Computed values

amorphous In-Ga-O with In:Ga = 1:2, O atom (neighbours Ga at 1.91 Å (which has 4 O), Ga at 1.95 Å (4 O), In at 2.15 Å (5 O); 1.7 Å from the defect) at an O vacancy (charge +2; the missing O was bonded to 1 In and 2 Ga; nearest metals Ga at 1.8 Å, In at 2.1 Å, Ga at 2.6 Å, Ga at 3.2 Å and In at 3.3 Å) by r2SCAN with a full core hole (remark: such values missed their lab check; a learned potential made the glass; includes a lasting rearrangement of the glass) -> O K-edge XAS onset shift vs. the same atom in the defect-free structure -0.01 eV, O K-edge XANES centroid shift (same atom, with defect minus without) 0.33 eV
Ca-substituted wurtzite ZnO (25% cation-site substitution), (0001) film, -2% biaxial strain, Zn36Ca12O48 SQS cell, homogeneous polarization switching via the h-BN-like structure by r2SCAN (remark: the same calculation in r2SCAN+rVV10 missed its lab check; real films switch at far lower fields) -> intrinsic coercive field from the maximum slope of the switching path, forward 55.1 MV/cm, intrinsic coercive field from the maximum slope of the switching path, backward 52.1 MV/cm
gas-phase reaction ZrCl(OMe)3 → ZrCl(OMe)2 + OMe by a collision-limit estimate on ωB97M-V//PBE0-D3(BJ) (remark: not checked against measurements) -> upper bound on log10(k∞/s⁻¹) at 200 °C -32.5, upper bound on log10(k∞/s⁻¹) at 300 °C -23.4, upper bound on log10(k∞/s⁻¹) at 400 °C -17.0
titanium silicide TiSi in Pnma, No. 62, antisite mixing between the sublattices, long-range order 0.75, with 1 for full order and 0 for random, initialized ferromagnetically, frozen ions, averaged over crystal directions by PBEsol + Kubo-Greenwood (remark: not checked against measurements; may be somewhat high, as the method gives the perfect crystal a resistivity too; the host has few or slow carriers, so it may be off severalfold; the lattice partly rebuilt itself on relaxing; a cell changed shape, which a film might not allow; relaxed without spin) -> spin-resolved residual resistivity for spin aligned with the starting magnetization 370 uOhm cm, spin-down residual resistivity (spin antiparallel to the initial moments) 370 uOhm cm
α-Al2O3 in R-3c, Y on Al's site next to a vacancy of Al, charge 0, spin 1/2, about C1 symmetry, nucleus: O with 4 Al at 1.84 to 2.01 Å, 2.51 Å from the atom with the most spin by DD-PBE0 on HSE06 geometries (remark: a lower, rearranged state exists) -> ¹⁷O Fermi contact term -15.1 MHz, anisotropic ¹⁷O hyperfine coupling constant b (A∥ = a + 2b) -13.8 MHz, ¹⁷O quadrupolar coupling constant CQ 1.18 MHz, net unpaired spin inside the atomic Voronoi polyhedron 0.075 electrons
P21/c monoclinic phase of HfO2 with Y dopants at 12.5% of cation sites and charge-neutralizing O vacancies at 3.12% of sites, on a (001) polar-phase template at +2% epitaxial strain, in its own energetically favored orientation, one Hf28Y4O62 quasirandom configuration by r2SCAN+rVV10 -> cell volume normalised by the number of cation sites 35.07 Å³, half the trace of the in-plane stress tensor (tensile positive) 0.2 GPa
amorphous Al2O3 film on amorphous InGaZnO4, In atom (bonded to 5 O at 2.11 to 2.38 Å; 4.4 Å from the defect's centre; 0.7 Å into the amorphous Al2O3 from the interface) at an O vacancy with added H (charge +3; 3.4 Å into the amorphous Al2O3 from the interface) in a stack by PBEsol ΔSCF on HSE06 geometries (remark: atoms' shifts narrowly missed their lab check; one small model of the interface; includes a wider rearrangement of the stack; atoms move off their sites; the passivant doesn't stay bonded at the defect; the band offset between the layers probably has the wrong sign) -> In 3d chemical shift from the average binding energy in the bulk-like region of the amorphous InGaZnO4 in the absence of the defect 0.82 eV, In 3d ΔBE (initial-state part, ref. mean BE inside a-InGaZnO4 without the defect) 0.65 eV, In 3d final-state shift, referenced to the mean peak position in the interior of the pristine amorphous InGaZnO4 0.17 eV
RhAl intermetallic in Pm-3m, No. 221, In in solid solution, chemical-potential range limited by precipitation of the pure elements or by vacancies forming spontaneously, without other compounds as competing phases by optB86b-vdW on r2SCAN geometries (remark: the same calculation in r2SCAN missed its lab check) -> equilibrium Ea for Al-vacancy-assisted diffusion from the ground-state site, Rh-rich 1.87 eV, equilibrium activation energy Q for diffusion via Al vacancies in the Al-rich limit, measured from its lowest-energy site 3.60 eV
amorphous In-Ga-Zn oxide (In:Ga:Zn = 1:4:1), O atom (neighbours Ga at 1.83 Å (which has 4 O), Ga at 1.90 Å (4 O), Zn at 2.00 Å (4 O); 2.4 Å from the defect) at an O vacancy (charge +2; the missing O was bonded to 2 Ga and 1 Zn; nearest metals Ga at 2.3 Å, Zn at 2.4 Å, Ga at 2.6 Å, Ga at 3.5 Å and Ga at 3.6 Å) by HSE06 on r2SCAN geometries (remark: such values missed their lab check; a learned potential made the glass) -> NQCC C_Q for ¹⁷O 5.22 MHz, electric field gradient asymmetry parameter 0.75
C interstitial near the interface of SiO2 on the (0001) and (000-1) faces of 4H-SiC, model 3, interface 2, 4H-SiC C face (000-1) against amorphous SiO2, 0.6 Å into the SiO2, coordinated by 1 C and 1 O at q = +2, by 1 C, 1 H, 1 O and 1 Si at q = -2 by HSE06 (remark: one site in one model; one charge is only metastable; includes a wider rearrangement of the stack; the defect moves or rebonds away from this site; this method missed its lab check; includes rebonding) -> optical transition level for charge -1 → 0 above EV of 4H-SiC 1.32 eV, Franck-Condon relaxation energy in charge state 0 after the vertical transition from -1 2.14 eV, mass-weighted distortion ΔQ (0/-1) 11.4 amu^½ Å
HMe-amd on Al/Ru-terminated RuAl(110), HMe-amd: N,N'-dimethylacetamidine by RPBE//rev-vdW-DF2 (remark: the same calculation in rev-vdW-DF2 missed its lab check) -> binding energy to the surface (negative if bound) -0.43 eV, reaction energy to form it from the gases CH4, NH3 and H2 4.89 eV
hydroxylated monoclinic ZrO2(-111), with 4.5 bridging OH per nm², reaction O-AlEt2* + H2O → O-AlEt(OH)* + C2H6 (co-reactant's ligand exchange; following O-H* + AlEt3 → O-AlEt2* + C2H6; the grafted Al is bonded to two O of the surface), 1.33 nm² supercell by HSE06-D3(BJ)//r2SCAN+rVV10 -> computed thin-slab Eg including surface states prior to reaction 4.61 eV, slab HOMO energy vs. vacuum before reaction -6.59 eV, lowest unoccupied eigenvalue of the slab prior to the step (E_vac = 0) -1.98 eV, computed E_LUMO − E_HOMO of the thin slab in the TS configuration (surface states counted) 4.73 eV